Compound, Symmetry, Case, Method, E_vac − EF [eV]
Ag2Cu3Al8, Cmmm, "(110) surface, 20.5 Å film", AM05, 4.15